DFT results

Q: What does r²SCAN+rVV10 give for a surface Hf atom (bonded to 5 O and N, and to N of the adsorbate; 1.2 Å below the adsorbate-free surface's top heavy atom) beside intact adsorbed N2H4 on aminated m-HfO2(001) surface with bridging NH2 and bridging OH coverages of 3.8 and 3.8 nm⁻², respectively (coverage 0.95 per nm²) (remark: the surface is metastable, as it has a lower form)?
A: The shortest Hf–O bond length is 2.01 Å, the longest Hf–O bond is 2.24 Å, the internuclear distance of the hafnium-nitrogen bond is 2.23 Å and the d(Hf–N_ads) is 2.44 Å.